Computed values

When Sr₄SbAsBr₂ (I4̄m2) is calculated with GLLB-SC, the electron effective mass m* is 0.44 mₑ. We ran rMS-RPBEl on SnZrS₃Se (Pmn2₁) and found that its electron effective mass m* is 0.53 mₑ. We ran optB88-vdW on KCsS (Pnma) and found that its electron effective mass m* is 0.29 mₑ. We ran r2SCAN+rVV10 on RaAs₂O₆ (P3̄1m) and found that its electron effective mass m* is 0.40 mₑ. When γ-H₄NI is calculated with GLLB-SC, the electron effective mass m* is 0.34 mₑ. We ran r2SCAN+D3(BJ) on a sheet of ZrPtSSe3 (Cm) (1 layer) and found that its electron effective mass m* is 0.41 mₑ. We ran rVV10 on N₂S₃Cl₂ (P2₁) and found that its electron effective mass m* is 1.23 mₑ. When Cd₆SO₅ (R3) is calculated with r2SCAN meta-GGA, the electron effective mass m* is 0.08 mₑ. We ran r2SCAN+D3(BJ) on a sheet of NbSe₂IBr (P1̄) (4 layers) (remark: doubtful: the result may have an error that comes from the set-up or the analysis) and found that its electron effective mass m* is 0.86 mₑ. We ran r2SCAN meta-GGA on AuFrI₂Cl (I4/mmm) and found that its electron effective mass m* is 0.20 mₑ. We ran GGA-PBEsol on In₂Pd₄Ti₃ZrSb₂ (C2) (remark: doubtful) and found that its electron effective mass m* is 1.04 mₑ. When MoKCs₂Br₃Cl₃ (Fmm2) is calculated with optPBE-vdW (remark: doubtful), the electron effective mass m* is 2.04 mₑ.